Computed values

[r2SCAN+rVV10] HgCd4ZnTe2Se4 [C2, no. 5]: bulk modulus = 52 GPa
[r2SCAN meta-GGA] HfCuSi [Pnma, no. 62], (112) face: surface energy = 2.0 J m⁻²